triclinic NaAg$_3$Ge$_2$O$_6$ in P1 was studied in r2SCAN, where its bulk modulus equals 64 GPa. KNi12Be8CdAs4 in Pmmm was studied in r2SCAN, where its bulk modulus equals 92 GPa.